The band of the Mo-O stretch of O bonded to Mo (one mode per cell) at the reacting site before the step O-MoOCl3* + H → O-MoOCl2* + HCl (earlier: MoOCl4 binds at O-H and loses Cl as HCl) on hydroxylated α-cristobalite SiO₂(101) (single silanols, 4.9 OH/nm²) (1.6 nm² cell) was studied in r2SCAN+rVV10 (remark: not checked against measurements), where its infrared intensity (per cell, field normal to the surface) equals 12 km/mol.